Computed values

crystal & space group & system & measured & functional & γ_surf [J/m²] \\
\hline
rutile titanium dioxide & - & (100)-oriented surface, d_slab = 11.5 Å & TiO2 (rutile, P42/mnm): mean surface energy 2.2 J/m² (anhydrous surface) & PET-OMat-S (machine-learned potential) & 0.6 \\
MgPbO3 & R3c & (11-20) surface, 5.4 Å film & - & DFT-PBEsol & 1.2 \\